Calculated properties

compound; space group; case; functional; result
Al₂O₆SnZn; No. 164; -1% isotropic strain within the (0001) plane; PBE+D3(BJ); "E(ε) − E(0) 2.331 meV atom⁻¹; mean biaxial stress (tension positive) -3.256 GPa"
breathing pyrochlore Cr₄CuGaS₈; -; under uniaxial strain of -2% in the [111] direction; MACE-MPA-0 (machine-learned potential); "E(ε) − E(0) 2.463 meV atom⁻¹; σ_uniaxial (tensile > 0) -2.180 GPa"
C₇Ge; No. 215; +0.5% isotropic strain within the (001) plane; PET-MAD-S 1.6+D3(BJ) (machine-learned potential); "E(ε) − E(0) 0.878 meV atom⁻¹; mean biaxial stress (tension positive) 3.973 GPa"
Ge3Si5; P3m1; +3.6% shear strain between [1-100] and [11-20]; GFN1-xTB (tight binding); "E(ε) − E(0) 4.006 meV atom⁻¹; shearing stress (τ) 1.510 GPa"